DFT results

Calculations on Sr2CuCrO3S (#129) with DFT-r2SCAN yield a bulk modulus of 104 GPa.